hydroxylated α-Al2O3(0001), with 15.3 bridging OH per nm², band of the symmetric Si-C stretch of CH3 bonded to Si (one mode per cell) at the reacting site after the step O-H* + SiMe3(NMe2) → O-SiMe3* + HNMe2, 1.4 nm² cell by rev-vdW-DF2 (remark: the product may have lower forms) => mean bond distance of the stretching bonds 1.894 Å
α-quartz SiO2, complex of the Na interstitial and a C substitutional on Si, charge +1, atom: O with 1 C at 1.42 Å, 1 Si at 1.67 Å and 1 Na at 2.25 Å, 1.4 Å from the defect by r2SCAN ΔSCF (remark: such values missed their lab check) => O 1s core-level shift relative to the perfect crystal 1.48 eV, O 1s initial-state CLS vs. defect-free bulk 1.69 eV, final-state contribution to the O 1s core-level shift relative to the perfect crystal -0.21 eV
LiIr (space group P-6m2, no. 187), r2SCAN structure by HSE => average carrier speed at the Fermi level 9.77 ×10⁵ m/s
the reaction CH3CH* → CH2CH* + H* on Si-terminated C54-TiSi2(111) by rev-vdW-DF2 (remark: this method missed its lab check) => activation energy from the adsorbed reactant 0.63 eV
polar Pca2₁ phase of HfO2 with 3.12 cat.% Mg and compensating vacancies on 1.56% of O sites, (001) film at +3% biaxial strain, one quasi-random Hf31MgO63 cell, lowest unconstrained path found for polarization reversal in 32 formula units by HSE06 on r2SCAN+rVV10 geometries => calculated bandgap (at the transition state) 5.32 eV
bare Cu(111) surface, H2O adsorbed on a full inhibitor layer of trichloro(propyl)silane (bound by Si(nPr)Cl3 → SiC3H7Cl2* + Cl*; 2.0 per nm²), 1.48 nm² cell by r2SCAN+rVV10 (remark: includes a rearrangement of the surface) => difference in cell dipole moment, after minus before adsorption (positive if its positive end points outward) 0.02 e Å, adsorption-induced work function change -0.02 eV, zero-point vibrational energy correction to E_ads 0.10 eV, entropy of adsorption in the harmonic approximation at 250 °C and 1 bar -147 J/(mol K)
TiCuGe (space group Pnma, no. 62), r2SCAN structure, axes b < a < c by r2SCAN + Boltzmann transport with a constant relaxation time (remark: this method missed its lab check on Hall coefficients for a constant mean free path) => ordinary Hall coefficient R0 at 295 K in a weak field parallel to a (negative for electron-like carriers) 0.215 ×10⁻¹⁰ m³/C, initial slope dρ_H/dB of the ordinary Hall resistivity for B ∥ b at 295 K (negative if electron-like) 5.57 ×10⁻¹⁰ m³/C, low-field ordinary Hall coefficient RH at 295 K for B ∥ c 4.57 ×10⁻¹⁰ m³/C, ordinary Hall effect (OHE) coefficient averaged over orientations at 295 K (weak field, negative for electrons) 3.45 ×10⁻¹⁰ m³/C
diamond cubic Si (space group Fd-3m), interstitial Mn, charge +2, spin 5/2, about Td symmetry, nucleus: Si with 4 Si at 2.35 to 2.36 Å, 4.54 Å from the atom with the most spin, mean of 12 alike by HSE => net unpaired spin inside the atomic Voronoi polyhedron 0.006 electrons, l = 0 projected spin population in the atom's PAW sphere 0.001 electrons, local p-channel spin population (PAW-sphere projection) 0.001 electrons, atomic d spin population ρd (PAW sphere) 0.001 electrons
silicon dangling bond with two N neighbors and one O neighbor, near the interface between Si(001) and Si4O5N2, 1.9 Å into the amorphous Si4O5N2 from interface 1, total charge 0, reaction: Si• + HCl → Si-Cl + H by r2SCAN+rVV10 + transition-state theory with a kT/h prefactor (remark: one path at one site in one model; an end point may not be fully relaxed; not checked against measurements) => log10(kf/s⁻¹) with zero-point energy correction at 125 °C 4.1, log10(kf/s⁻¹) with zero-point energy correction at 400 °C 7.9, log10 of the ZPE-corrected reverse rate constant in s⁻¹ at 125 °C 6.2, log10 of the ZPE-corrected reverse rate constant in s⁻¹ at 400 °C 9.2
amorphous In-Ga-Zn-O (In:Ga:Zn = 4:1:1), O atom (bonded to 1 In and 3 Zn at 1.97 to 2.14 Å), defect-free, quenched sample 1 by HSE06 on r2SCAN geometries (remark: such values missed their lab check; a learned potential made the glass) => ¹⁷O quadrupole coupling constant (C_Q) 1.95 MHz
pair of neutral Zn and In atoms in vacuum, lowest electronic state found, head-on collision, by centre-of-mass energy by scalar-relativistic PBE0 (remark: not checked against measurements) => minimum internuclear distance at a collision energy of 1 eV 2.144 Å, minimum internuclear distance at a collision energy of 3 eV 1.932 Å, minimum internuclear distance at a collision energy of 10 eV 1.652 Å, minimum internuclear distance at a collision energy of 30 eV 1.385 Å, minimum internuclear distance at a collision energy of 100 eV 1.112 Å, minimum internuclear distance at a collision energy of 300 eV 0.873 Å
the aqueous equilibrium [Ti(H2O)7]⁴⁺ + F⁻ ⇌ [TiF(H2O)5]³⁺ + 2 H2O by LC-ωPBE-D3(BJ)/SMD//B3LYP-D4 with no outer waters (remark: the same calculation in ωB97M-V/SMD missed its lab check; the method's mean absolute error on like measurements is 8.8 log units) => log10 of the stability constant at 25 °C 37.5
amorphous In-Ga-Zn-O (In:Ga:Zn = 5:1:3), O atom (neighbours Ga at 1.87 Å (which has 4 O), Zn at 2.00 Å (4 O), In at 2.15 Å (5 O), In at 2.43 Å (6 O)), defect-free, quenched sample 2, 1 eV broadening, energy scale calibrated to ZnO's measured peak by r2SCAN with a full core hole (remark: not checked against measurements; a learned potential made the glass) => O K-edge absorption intensity at the top of peak 1 of 2 (as a cross section) 1.29 Mb, maximum cross-section σ_max of O K-edge absorption peak 2 of 2 0.32 Mb
O3* → O2* + O* on Rh(111) precovered with 4.0 Cl/nm², 1.01 nm² cell by rev-vdW-DF2 (remark: this method missed its lab check on clean surfaces' barriers; a stray imaginary mode, so a lower structure may lie near; no saddle was found on the path) => maximum energy along the proposed path relative to the separately adsorbed products 2.38 eV, barrier along the proposed path, relative to the gas-phase reactant -2.36 eV
polar orthorhombic (Pca21) HfO2 with In on 6.25% of the cation sites and compensating vacancies on 1.56% of the O sites, (111) film at +2% biaxial strain, one quasi-random Hf30In2O63 cell, single domain, axis 1 the long one and 3 along the polarization as counted from fluorite by r2SCAN+rVV10 (remark: not checked against measurements) => C44 85 GPa, C55 68 GPa, C66 108 GPa
OSG network (SiCOH) of composition Si30C10O55H30 with a third as many CH3 groups as silicon atoms, reaction Si-CH3 + H2O → Si-OH + CH4 of one molecule with one Si-CH3 bond, at one 1.83 Å bond picked for a low product, with the attacked Si bonded to 3 O and 1 C, and the leaving C to 3 H and 1 Si at angles of 109°, 112° and 113° to the bond, in the product by r2SCAN+rVV10 (remark: the glass is a bond-switching model) => q_Bader(attacked Si) 3.26 e, Bader charge of the oxygen from the molecule -1.48 e
Ta2N (space group P-3m1, no. 164), randomly placed H atoms on N sites, 6.1 per 100 lattice sites, or 18% of the N sites by r2SCAN on PBEsol geometries => N(EF) 0.43 states/(eV atom)
2×1-reconstructed clean Si(001), reaction AsH3(g) → AsH2* + H* (dissociative adsorption; AsH2 goes to the Si atom and H to the Sb atom) at the two atoms of one dimer (bare Si and bare Sb), 2.36 nm² cell by r2SCAN+rVV10 => zero-point correction to ETS, with the separated reactants as the zero of energy -0.05 eV, zero-point vibrational energy (ZPVE) correction to the reaction energy of the product relative to the separated reactants 0.02 eV
OH/Mo(110) adsorption system by r2SCAN+rVV10//rev-vdW-DF2 (remark: the same calculation in rev-vdW-DF2 missed its lab check) => ΔEf [H2O(g)/H2(g) reference] -1.56 eV
transition state of the gas-phase oxidative addition Rh(C2H4)(acac) + H2O → RhH(C2H4)(acac)(OH), singlet path; acac: acetylacetonate by ωB97X-D3(BJ) => breaking oxygen–hydrogen bond distance 1.54 Å, Mayer bond order of the breaking O–H bond 0.28, length of the developing rhodium–oxygen bond 2.01 Å, Mayer bond order of the forming Rh-O bond 0.68, length of the developing rhodium–hydrogen bond 1.52 Å, Mayer bond order of the forming Rh-H bond 0.73
hydrogenated amorphous silicon carbide (SiC:H) with 42% H (modelled as Si40C44H60), reaction Si-CH3 + HCl → Si-Cl + CH4 of one molecule with one Si-CH3 bond, lowest found in a search over such bonds by r2SCAN+rVV10 (remark: this method missed its lab check on reaction energies; the glass is a bond-switching model) => E(reacted glass) + E(gas-phase by-product) − E(pristine glass) − E(gas-phase reactant) -1.36 eV
F on the O site of o-Hf0.5Zr0.5O2 sandwiched between TiN(111) electrodes having 5.6 more O per nm², 7.1 Å from the electrode's outer plane at interface 1, in the orthorhombic Hf0.5Zr0.5O2, at a site bonded to 2 Hf + 1 Zr, 6.3×10¹³ per cm² by HSE (remark: one site in one model; includes a false magnetism of the electrode) => defect charge q for the Fermi level at that of the electrode 0.00 e, electron transfer to the electrode from the defect (QTAIM/Bader), number of electrons 0.00, shortest interatomic distance from the F atom to a bonded neighbor, Hf 2.14 Å, atoms-in-molecules (AIM) net charge on the fluorine atom -0.82 e
AlMe2(OiPr) adsorbed on β-Si3N4(0001) with 6.0 F and 6.0 NH per nm², coverage 0.67 per nm², intact by r2SCAN+rVV10 (remark: not checked against measurements; counts from the monomer, though the vapour can be largely dimers; at best metastable, as a reacted form is lower in r2SCAN+rVV10) => binding energy to the surface (negative if bound) -0.97 eV
a-InGaZnO4 (cooling rate 270 K/ps), O atom (bonded to 2 In and 2 Zn; 3.57 Å from the defect) at an O vacancy holding one H (charge +1; as H on metal; the missing O was bonded to 1 In, 1 Ga and 2 Zn; nearest metals Ga at 1.9 Å, In at 2.2 Å, Zn at 2.3 Å, Zn at 2.5 Å and Zn at 3.6 Å) by r²SCAN (remark: such values missed their lab check; a learned potential made the glass; includes a lasting rearrangement of the glass) => ¹⁷O quadrupole coupling constant (C_Q) 2.82 MHz, asymmetry ηQ of the quadrupole coupling tensor 0.60
H2O2 adsorbed on AlN(0001) with NH2 on 3/4 of the top Al atoms and NH3 on the remaining 1/4, coverage 1.00 per nm², intact by rev-vdW-DF2//r2SCAN+rVV10 (remark: not checked against measurements; the slab has an unscreened polarization field) => binding energy to the surface (negative if bound) -0.43 eV
hydrogenated amorphous silicon, with 10% H (modelled as H12Si108), one NO molecule by PBE0-D3(BJ) on r2SCAN+rVV10 geometries (remark: not checked against measurements; a learned potential made the glass; the search can miss sites where the gas takes an electron or reacts; for the intact gas, which may also react with the glass; in some cells the gas is partly an ion, which semilocal DFT favours) => median over 5 cells of the minimum solution energy (relative to the free gas, negative if bound) -0.13 eV
reaction Ru(CH2CHCHCH2)(PhEt)* → Ru(cyclo[C(CHCH3)CHCHCHCHCH])(CH2CHCHCH2)* + H* on Ru(0001) precovered with 10.1 H per nm², 1.59 nm² cell, PhEt: ethylbenzene by RPBE//rev-vdW-DF2 (remark: the search may have missed a lower arrangement of the layer) => activation energy from the adsorbed reactant 0.73 eV, ETS − E(gas-phase reactant) 0.75 eV, transition-state destabilisation relative to the clean surface, both energies referenced to the gas (positive = less stable) 0.60 eV
gaseous Ti(CH2SiMe3)Cl3, name: trichloro(trimethylsilylmethyl)titanium by ωB97M-V//ωB97X-D3(BJ) (remark: the ion is at best metastable) => energy of the optimised cation relative to the vertically ionised molecule -0.74 eV
Ti2AlN (space group P63/mmc, no. 194), W interstitial by optB86b-vdW on r2SCAN geometries (remark: not checked against measurements; a lower, disordered structure isn't counted) => dissolution energy of W, referenced to bulk W 3.71 eV
Si–Ge bond cleavage in SiH(GeH3)F-GeH3 (a cluster model of SiGe) by HF2⁻ in aqueous solution, 3 further explicit waters, etchant at 1 mol/L, associative path by B3LYP-D4/C-PCM (remark: this method missed its lab check; rough, as its top isn't a saddle; B3LYP-D4 and ωB97M-V disagree, so the saddle may be misplaced; ωB97M-V's barriers for Ge and SiGe are far above those from measured etch rates) => ΔG at 25 °C from the lower to the upper of the two points defining the ωB97M-V barrier 78.1 kJ/mol
unfunctionalized TiN(100), ordered monolayer of the phosphonic acid C2H7O3P (R-PO(OH)2 → RPO3H* + ½ H2, R = ethyl), 3.74 molecules per nm², 1 per cell by optB88-vdW on rev-vdW-DF2 geometries (remark: this kind of calculation missed its lab check; such changes were mostly too negative; noisy by about 0.05 eV) => ΔWF upon coating 0.38 eV
bare Co(0001), reaction [C2H3O2]* + HfCl4 → Cl* + [C2H3O2]HfCl3* at a full inhibitor layer of acetic acid (bound by AcOH → C2H3O2* + ½ H2; 6.8 per nm²), less one molecule per cell,, 1.47 nm² cell by r2SCAN+rVV10 (remark: not checked against measurements; from a constrained structure, not a true saddle) => transition-state level, with the zero of energy at the separated reactants -1.88 eV, activation energy Ea referenced to the adsorbed state 0.40 eV